Ni₅PSn (space group P4/mmm) by r2SCAN+rVV10 -> electronic DOS in a window of about ±0.2 eV centered on the Fermi energy 0.564 states/eV per atom
AlSc₅SnZr (space group Amm2) by N12 -> electronic DOS in a window of about ±0.2 eV centered on the Fermi energy 1.667 states/eV per atom
CdSb₂ (space group P-3m1) by DFT (LDA) -> electronic DOS in a window of about ±0.2 eV centered on the Fermi energy 0.429 states/eV per atom, polycrystalline shear modulus in the Voigt-Reuss-Hill approximation 22.76 GPa, polycrystalline Young's modulus (Hill) 60.26 GPa, Poisson's ratio (Hill) 0.324, longitudinal wave velocity of the polycrystalline aggregate 3.436 km s⁻¹, polycrystalline transverse sound velocity 1.754 km s⁻¹
Al₈Ir (space group I4/mmm), at 20 GPa by DFT-r2SCAN -> electronic DOS in a window of about ±0.2 eV centered on the Fermi energy 0.373 states/eV per atom
CrNb₅ (space group Cmmm), +2% biaxial strain in the (001) plane by r2SCAN-L -> electronic DOS in a window of about ±0.2 eV centered on the Fermi energy 1.296 states/eV per atom
AlCuMoNi (space group P4mm), +2% biaxial strain in the (100) plane by AM05 -> electronic DOS in a window of about ±0.2 eV centered on the Fermi energy 0.519 states/eV per atom, average Fermi velocity 4.723 10⁵ m/s, strain energy Es 8.964 meV/atom, mean in-plane stress (negative in compression) 5.684 GPa
Co₃CuTaTi (space group R3m), +2.4% uniaxial strain along [0001] by MS-B86bl -> electronic DOS in a window of about ±0.2 eV centered on the Fermi energy 1.173 states/eV per atom
MoNi₂S₂Se₄ (space group P3m1), on the lattice of V2MoS2Se4 by DFT-r2SCAN -> electronic DOS in a window of about ±0.2 eV centered on the Fermi energy 0.435 states/eV per atom
CrIrTiZn (space group F-43m), -3% uniaxial strain along [001] by rSCAN -> electronic DOS in a window of about ±0.2 eV centered on the Fermi energy 0.103 states/eV per atom, spin polarization ratio near the Fermi energy 54.81 %, maximum atom-resolved spin moment 2.940 μ_B
HfRh (space group P4/mmm), on the lattice of TaRh by LDA (VWN) -> electronic DOS in a window of about ±0.2 eV centered on the Fermi energy 0.861 states/eV per atom, average Fermi velocity 6.039 10⁵ m/s
AlCo₃Ge₂Ti₂W (space group Pm) by BEEF-vdW -> electronic DOS in a window of about ±0.2 eV centered on the Fermi energy 0.748 states/eV per atom, spin polarization ratio near the Fermi energy 0.21 %, maximum atom-resolved spin moment 0.369 μ_B
B₆Y (space group Pm-3m), -1% biaxial strain in the (110) plane by DFT-PBEsol -> electronic DOS in a window of about ±0.2 eV centered on the Fermi energy 0.120 states/eV per atom, strain energy Es 1.865 meV/atom, mean in-plane stress (negative in compression) -3.104 GPa